Relaxed structures from a DFT study of the aqueous cleavage of the Sn-O bond of Sn(OH)3-OSn(OH)3 (a cluster model of SnO2) by acid hydrolysis with H3O⁺; 4 further explicit waters, hydrolysis

They can include metastable forms and fragments. Learned potentials proposed many of the starting structures.

The products' complex (17 H, 12 O and 2 Sn atoms, charge +1, singlet), relaxed in B3LYP-D4 in a continuum of water:
31
pbc="F F F"
O 1.604 -3.662 0.913
Sn 1.578 -1.924 -0.119
O 3.549 -1.949 -0.548
O -0.467 -1.952 -0.163
O 1.64 -0.592 1.444
Sn -1.36 1.913 0.597
O -0.848 3.689 1.405
O -2.413 2.878 -1.146
O -3.168 1.639 1.433
O -0.374 0.72 2.08
O 0.28 1.892 -0.591
O 1.334 -3.028 -2.104
O 1.379 -0.22 -1.488
O -1.834 0.122 -0.515
H 2.514 -3.935 1.11
H 3.8 -1.17 -1.069
H -0.831 -2.527 0.529
H -1.468 3.951 2.104
H -1.827 3.352 -1.762
H -3.407 2.392 1.997
H 0.485 0.169 1.792
H -3.12 3.503 -0.908
H -0.959 0.12 2.572
H 0.564 -3.623 -2.137
H 0.942 2.54 -0.302
H 2.449 -0.056 1.461
H 2.105 -3.567 -2.35
H 0.922 0.622 -1.113
H 0.958 -0.422 -2.34
H -1.259 -0.735 -0.339
H -2.767 -0.14 -0.444

The reactants' complex (17 H, 12 O and 2 Sn atoms, charge +1, singlet), relaxed in B3LYP-D4 in a continuum of water:
31
pbc="F F F"
O -2.169 2.298 0.329
Sn -1.254 1.314 -1.202
O -2.668 -0.078 -1.078
O -1.126 2.888 -2.393
O 0.34 0.862 0.006
Sn 0.252 -0.266 1.933
O 0.143 -1.315 3.645
O -0.643 -1.724 0.845
O 1.246 1.291 2.721
O -1.65 0.761 2.303
O 2.14 -1.257 1.381
O 2.558 -0.441 -1.055
O -0.216 0.107 -2.734
O 0.462 -2.109 -1.587
H -2.41 0.169 2.437
H -2.528 -0.786 -1.727
H -0.645 2.683 -3.213
H 0.495 -0.803 4.391
H -1.826 3.196 0.465
H 1.397 1.971 2.045
H 3.387 -0.311 -1.541
H 0.005 -0.824 -2.388
H -1.921 1.438 1.577
H 2.055 -1.152 -1.508
H 2.857 -1.105 2.021
H 1.153 0.61 -0.494
H 0.063 -2.049 -0.672
H 2.488 -0.977 0.479
H -0.706 0.004 -3.569
H 0.231 -2.98 -1.944
H -1.511 -1.421 0.525

The reactants' complex (17 H, 12 O and 2 Sn atoms, charge +1, singlet), relaxed in B3LYP-D4 in a continuum of water:
31
pbc="F F F"
O 1.982 1.018 3.238
Sn 1.538 0.215 1.448
O 3.442 0.009 0.825
O -0.537 0.625 2.011
O 0.782 -0.203 -0.489
Sn -0.952 -1.116 -1.286
O -2.609 -1.99 -2.022
O 1.062 -1.715 1.977
O 0.302 -2.154 -2.464
O -0.725 -2.52 0.358
O -1.938 0.236 -0.081
O -0.758 2.542 -0.909
O 1.386 2.268 0.637
O -0.916 0.562 -2.765
H 2.925 0.902 3.435
H 3.49 -0.54 0.026
H -0.834 0.092 2.768
H -3.419 -1.543 -1.728
H -0.001 -2.254 1.055
H -0.198 -2.678 -3.11
H -1.206 3.401 -0.953
H 0.58 2.44 0.058
H -1.544 -2.708 0.847
H -1.388 1.913 -0.481
H -1.2 0.46 1.249
H 1.388 0.1 -1.184
H -0.779 1.435 -2.311
H -2.889 0.06 -0.002
H 1.393 2.956 1.325
H -0.219 0.479 -3.439
H 1.841 -2.294 1.966
